First-principles data

Crystal & Symmetry & System & Theory & Largest spin moment on one atom [μB] \\
\hline
Ba$_{3}$NiO$_{4}$ & R$\bar{3}$c & (0001) biaxial strain, ε = -0.5% & HLE16 & 1.237 \\
Mg3Ni20B6 & Fm-3m & - & PBE & 0.000 \\
Nd$_{2}$FeCoO$_{6}$ & P4/mmm & P = 5 GPa & PBEsol & 2.932 \\
Mg$_{2}$MoO$_{4}$ & C2/c & - & BEEF-vdW & 1.608 \\